We ran DFT-r2SCAN on the (100) face of lacunar spinel GaMo4S8 (F-43m) and found that its ionization potential is 5.3 eV.